With r²SCAN, we obtain for a Zn atom (bonded to 4 O; to 5 O without the defect; 2.44 Å from the defect) at an O vacancy (charge 0; the missing O was bonded to 3 In and 1 Zn; nearest metals In at 1.8 Å, Zn at 2.4 Å, In at 2.6 Å, In at 2.7 Å and In at 3.0 Å) in amorphous In-Zn oxide (In:Zn = 5:1) (remark: such values missed their lab check; a learned potential made the glass; it may ionize in a larger cell) a C_Q(⁶⁷Zn) of 35.8 MHz and a quadrupole asymmetry parameter η of 0.57.
With r²SCAN, we obtain for a Zn atom (bonded to 4 O; to 5 O without the defect; 3.14 Å from the defect) at interstitial H (charge -1; as H on metal; nearest metals Zn at 1.6 Å, Zn at 2.0 Å, In at 2.7 Å, Ga at 2.8 Å and Zn at 3.1 Å) in melt-quenched amorphous InGaZnO4 (quench rate 270 K/ps) (remark: such values missed their lab check; a learned potential made the glass; usually not the lowest form at this charge; includes a lasting rearrangement of the glass) a C_Q(⁶⁷Zn) of -25.7 MHz and a quadrupole asymmetry parameter η of 0.37.
Calculations on a Zn atom (bonded to 4 O; 3.14 Å from the defect) at an O vacancy holding one H (charge +1; as H on metal; the missing O was bonded to 2 In, 1 Ga and 1 Zn; nearest metals Zn at 1.9 Å, In at 2.2 Å, Ga at 2.4 Å, In at 2.6 Å and Zn at 3.1 Å) in a-In–Ga–Zn–O with cation ratio In:Ga:Zn = 2:1:2 with HSE06 on r²SCAN geometries (remark: such values missed their lab check; a learned potential made the glass) yield a C_Q(⁶⁷Zn) of 19.0 MHz.
Calculations on a Zn atom (bonded to 5 O; 3.45 Å from the defect) at interstitial H (charge -1; as H on metal; nearest metals In at 1.8 Å, Ga at 2.2 Å, Zn at 2.3 Å, In at 3.1 Å and In at 3.3 Å) in a-In–Ga–Zn–O with cation ratio In:Ga:Zn = 3:1:2 with r²SCAN (remark: such values missed their lab check; a learned potential made the glass; usually not the lowest form at this charge) yield a C_Q(⁶⁷Zn) of -19.5 MHz and a quadrupole asymmetry parameter η of 0.42.